DFT results

Q: What does r²SCAN+D3(BJ) give for Bi2Sb2SeTe5 (space group Pm)?
A: The me* is 0.11 m₀.

Q: What does rev-vdW-DF2 give for an ultrathin sheet of PbSnO₂ (space group P4mm) (1L)?
A: The me* is 0.53 m₀.

Task: estimate the r2SCAN result for InGa₂P₂As (space group Cm).
Answer: me* 0.08 m₀

Q: What does rev-vdW-DF2 give for WS2 (space group P63/mmc)?
A: The me* is 0.53 m₀.

Q: What does RPBE give for ordered InP₀.₈As₀.₂ (space group Imm2)?
A: The me* is 0.04 m₀.

Task: estimate the PBE result for La2ScAlO6 (space group R-3) (remark: doubtful).
Answer: me* 2.87 m₀

Task: estimate the PBEsol result for ordered Cs₀.₇₅Rb₀.₂₅O (space group C2).
Answer: me* 0.57 m₀

Task: estimate the vdW-DF-cx result for an ultrathin sheet of ordered Hf₀.₅Zr₀.₅S₂ (space group P2/m) (1L) (remark: doubtful).
Answer: me* 0.40 m₀

Q: What does GLLB-SC give for a sheet of SnMgO2 (space group Aem2) (3 layers)?
A: The me* is 0.54 m₀.

Task: estimate the LDA result for In₄TeSeS₂ (space group Pm).
Answer: me* 0.09 m₀

Q: What does PBEsol give for ScInSiGeO7 (space group P1)?
A: The me* is 0.43 m₀.

Task: estimate the PBEsol+D3 result for Sn₂SiGeO₈ (space group Pm).
Answer: me* 0.20 m₀

Q: What does r²SCAN+rVV10 give for PbSnSTe (space group R3m) (remark: doubtful: the gap is so narrow that the bands may be inverted)?
A: The me* is 0.15 m₀.

Q: What does LDA give for ordered Rb₀.₅Na₀.₅F (space group P4/mmm)?
A: The me* is 0.53 m₀.

Q: What does LDA give for TiGeSi₂N₄O₂ (space group P1) (remark: doubtful)?
A: The me* is 1.38 m₀.

Q: What does PBE+D3 give for ZnSnBr₆ (space group R3)?
A: The me* is 0.55 m₀.

Q: What does PBEsol give for Li₃SbSe₃ (space group R-3)?
A: The me* is 0.55 m₀.

Task: estimate the PBEsol result for SrCa₃Zn₂N₄ (space group Amm2).
Answer: me* 1.28 m₀

Q: What does PBEsol give for ordered ZnTe₀.₂₅Se₀.₇₅ (space group P-43m)?
A: The me* is 0.09 m₀.

Task: estimate the PBE result for ordered Hf₀.₅Ti₀.₅O₂ (space group Pmn2₁) (remark: doubtful).
Answer: me* 1.62 m₀

Q: What does PBE give for KNaSb₂O₆ (space group R3)?
A: The me* is 0.42 m₀.

Task: estimate the RPBE+D3 result for SnGeSi₂O₈ (space group P1).
Answer: me* 0.70 m₀

Task: estimate the PBE result for lithium niobate (space group C2/m) (remark: doubtful).
Answer: me* 1.44 m₀

Task: estimate the PBE result for ordered Al₁.₅In₀.₅O₃ (space group Pc).
Answer: me* 0.33 m₀

Task: estimate the LDA result for GeSb2Se2Te2 (space group R3m).
Answer: me* 0.12 m₀

Task: estimate the WC result for sinoite (disilicon dinitride oxide).
Answer: me* 0.47 m₀

Task: estimate the PBE result for ScInAlN₃ (space group P3m1).
Answer: me* 0.54 m₀

Q: What does PBE give for LiBaPdH₃ (space group P6₃/mmc)?
A: The me* is 0.41 m₀.

Q: What does r2SCAN give for half-Heusler YNiSb?
A: The me* is 0.76 m₀.

Q: What does PBEsol give for NaCuHgI₄ (space group P222)?
A: The me* is 0.42 m₀.

Task: estimate the PBE+D3(BJ) result for an ultrathin sheet of 3R-molybdenum disulfide (space group R3m) (4 monolayers).
Answer: me* 0.74 m₀

Q: What does GLLB-SC give for SnGeTe₃ (space group P2₁/c)?
A: The me* is 0.29 m₀.